With PBEsol, we obtain for FeNiB2 (space group P21/c) a density of states within about 0.4 eV of the Fermi energy of 0.497 states/eV per atom, a spin polarization ratio near the Fermi energy of -11.87 %, a largest single-site spin moment (m<sub>max</sub>) of 0.213 μB and an energy relative to the Pmn21 ordering of 1.769 meV/atom.